| Formula | System | Theory | Remark | Result |
|---|---|---|---|---|
| Al–O scission reaction between HF and a water-solvated aluminum silicate cluster (Al(OH)2(H2O)-OSi(OH)3) | 3 additional explicit water molecules, 1 M etchant, pathway in which the metal first binds the incoming group | ωB97M-V/SMD//B3LYP-D4 | this method missed its lab check; the metal has fewer neighbors than in many solids, so may react far more easily than its film; the metal may hold too few waters; ωB97M-V's barriers on metals are below measured ones; forms with a further bridge, which can be much lower, were left out | Gibbs free energy barrier at 25 °C (largest rise from the reactants or any preceding minimum) 41.6 kJ mol⁻¹; log10 k (Eyring, per bond, k in s⁻¹, 25 °C, 1 M etchant) 5.5 |
| aqueous-phase reaction of OH⁻ and N(CH3)4⁺ with the silicon cluster model Si(SiH3)2(OH)-SiH3 that breaks the Si–Si bond | 3 additional explicit water molecules, 1 M preassociated etchant, associative pathway | r2SCAN-D4/SMD//B3LYP-D4 | this method missed its lab check | Gibbs free energy barrier at 25 °C (largest rise from the reactants or any preceding minimum) 54.2 kJ mol⁻¹; log₁₀(k_TST/s⁻¹) per bond (25 °C, [preassociated etchant] = 1 M) 3.3 |